DFT results

HSE gives neutral Va_Cd in CdBeSSe (space group No. 156) (36-site supercell) a calculated energy gap between occupied and unoccupied states of 0.000 eV.
DFT-LDA gives neutral Va_Rb in NaRb2P (space group No. 194) (32-site supercell) a calculated energy gap between occupied and unoccupied states of 0.000 eV.
r²SCAN gives a neutral Sb vacancy in Al4As3Sb (space group I212121) (32-atom cell) a calculated energy gap between occupied and unoccupied states of 0.000 eV.
r2SCAN+D3(BJ)-ATM predicts that a neutral Ti-on-Sn antisite (site 2 of 3) in TiSn3S2Se6 (space group P3m1) (36-atom cell) has a calculated energy gap between occupied and unoccupied states of 0.000 eV.
TASK predicts that a neutral Te-on-Ge antisite (site 1 of 5) in SnGe7Te8 (space group Pm) (32-atom cell) has a calculated energy gap between occupied and unoccupied states of 0.000 eV.
GW (G0W0 from PBE) predicts that neutral Va_Sn (site 1 of 2) in ordered Mg1.5Zn0.5SnO3 (space group No. 6) (24-site supercell) has a calculated energy gap between occupied and unoccupied states of 1.610 eV.
r2SCAN+SOC predicts that Br_S (site 1 of 2) in ordered PbS0.5Se0.5 (space group No. 47) (substitution level 1/6) has a calculated energy gap between occupied and unoccupied states of 0.000 eV.
PBE0 predicts that Fe_Pd in PdZrSrTe3 (space group No. 11) (substitution level 1/4) (remark: doubtful: the moment doesn't fit the electron count, so bands are partly filled on this k-mesh) has a calculated energy gap between occupied and unoccupied states of 0.000 eV, a total magnetic moment per cell of 3 μB and a largest single-site spin moment (m_max) of 3.113 μB.
DD-r2SCANH predicts that neutral Cd_i in CdPb5S3Se3 (space group No. 25) (24-site supercell) (remark: doubtful) has a calculated energy gap between occupied and unoccupied states of 0.156 eV.
r²SCAN gives S_P in Mg3Rb2GeP4 (space group No. 21) (substitution level 1/16) a calculated energy gap between occupied and unoccupied states of 0.427 eV.
HSE predicts that Si_As in In6P4AsSb (space group No. 156) (substitution level 1/4) has a calculated energy gap between occupied and unoccupied states of 0.000 eV.
HSE06+D3(BJ) gives Ga substituting for Se (site 1 of 2) in SeS2 (space group P1) (1 in 12) a calculated energy gap between occupied and unoccupied states of 0.977 eV, a total magnetic moment per cell of 1 μB and a largest single-site spin moment (m_max) of 0.209 μB.